AFQMC predicts that TlO3Br in R3m has a crystal binding energy relative to isolated atoms of 2.617 eV/atom.

AFQMC predicts that RbBiSTe in R3m has a crystal binding energy relative to isolated atoms of 2.996 eV/atom.

AFQMC predicts that SnSe in P2₁/m has a crystal binding energy relative to isolated atoms of 3.474 eV/atom. Experimentally, SnSe (Pnma) has a cohesive energy of 619 kJ/mol (heats of formation).

AFQMC gives BaPbS2 in Pm a crystal binding energy relative to isolated atoms of 4.317 eV/atom.

AFQMC gives SrO₂ in Cmcm a crystal binding energy relative to isolated atoms of 4.432 eV/atom.

AFQMC predicts that BaMg₃SnN₄ in Cm has a crystal binding energy relative to isolated atoms of 4.014 eV/atom.

AFQMC gives RbICl₂ in R3̄m a crystal binding energy relative to isolated atoms of 2.480 eV/atom.

AFQMC gives BaSrO₂ in P4/mmm a crystal binding energy relative to isolated atoms of 5.102 eV/atom.